{"compound": "P on Si's site near the interface of HfO2/SiO2 on Si0.75Ge0.25(001) strained to Si", "system": "3.1 Å into the Si0.75Ge0.25 from interface 1, the upper (001) face of Si0.75Ge0.25 against SiO2", "method": "HSE06", "remark": "one site in one model; shallow levels aren't counted", "stable charge across the gap of Si0.75Ge0.25 [e]": 1}